Calculated properties

gaseous Mg(NH2)(OiPr)⁻, doublet, anion of: amido(isopropoxo)magnesium / ωB97X-D3(BJ) / stockholder (Hirshfeld) charge on Mg: 0.04 e / Hirshfeld group charge q(NH2) of the amido ligand: -0.47 e / Hirshfeld partial charge of the isopropoxo ligand: -0.58 e / net Hirshfeld spin population at the Mg site: 0.85 / Hirshfeld ρ_spin(NH2): 0.06 / Hirshfeld spin population summed over the atoms of the isopropoxido ligand: 0.09
gaseous Mg(tBu)Cl⁺, doublet, cation of: (tert-butyl)chloromagnesium / ωB97X-D3(BJ) / stockholder (Hirshfeld) charge on Mg: 0.74 e / net Hirshfeld charge on the tert-butyl fragment: 0.54 e / stockholder (Hirshfeld) charge on Cl: -0.29 e / net Hirshfeld spin population at the Mg site: 0.10 / Hirshfeld spin population on the tert-butyl ligand: 0.89 / net Hirshfeld spin population at the Cl site: 0.01
gaseous Mg(SMe)2, name: bis(methanethiolato)magnesium / ωB97X-D3(BJ) / stockholder (Hirshfeld) charge on Mg: 0.62 e / Hirshfeld charge on each methanethiolato ligand: -0.31 e
gaseous MgS⁺, doublet, cation of: magnesium monosulfide / ωB97X-D3(BJ) / stockholder (Hirshfeld) charge on Mg: 1.09 e / stockholder (Hirshfeld) charge on S: -0.10 e / net Hirshfeld spin population at the Mg site: 0.05 / net Hirshfeld spin population at the S site: 0.95
gaseous Mg(CF3)Cl, name: chloro(trifluoromethyl)magnesium / ωB97X-D3(BJ) / stockholder (Hirshfeld) charge on Mg: 0.74 e / Hirshfeld charge on the CF₃ group: -0.39 e / stockholder (Hirshfeld) charge on Cl: -0.35 e
gaseous MgH(OH)⁺, doublet, rearranged, cation of: hydrido(hydroxo)magnesium / ωB97X-D3(BJ) / stockholder (Hirshfeld) charge on Mg: 0.72 e / net Hirshfeld spin population at the Mg site: 0.94
gaseous MgO⁻, doublet, anion of: magnesium monoxide / ωB97X-D3(BJ) / stockholder (Hirshfeld) charge on Mg: -0.20 e / stockholder (Hirshfeld) charge on O: -0.80 e / net Hirshfeld spin population at the Mg site: 0.67 / net Hirshfeld spin population at the O site: 0.33
gaseous MgCl(OSiMe3)⁺, doublet, cation of: chloro(trimethylsiloxo)magnesium / ωB97X-D3(BJ) / stockholder (Hirshfeld) charge on Mg: 0.84 e / stockholder (Hirshfeld) charge on Cl: -0.31 e / Hirshfeld charge on the trimethylsiloxo ligand: 0.47 e / net Hirshfeld spin population at the Mg site: 0.00 / net Hirshfeld spin population at the Cl site: 0.00 / Hirshfeld spin population on the trimethylsiloxo ligand: 1
gaseous MgFCl, name: chlorofluoromagnesium / ωB97X-D3(BJ) / stockholder (Hirshfeld) charge on Mg: 0.79 e / stockholder (Hirshfeld) charge on F: -0.44 e / stockholder (Hirshfeld) charge on Cl: -0.35 e
gaseous MgCpH⁻, doublet, anion of: (cyclopentadienyl)hydridomagnesium / ωB97X-D3(BJ) (remark: more diffuse functions might bind the anion more; the ion is at best metastable) / stockholder (Hirshfeld) charge on Mg: -0.04 e / Hirshfeld fragment charge of Cp: -0.66 e / Hirshfeld charge on the terminal H atom bonded to the central Mg: -0.30 e / net Hirshfeld spin population at the Mg site: 0.67 / cyclopentadienyl ligand spin population from Hirshfeld analysis: 0.27 / Hirshfeld ρs of the terminal H at the central Mg: 0.06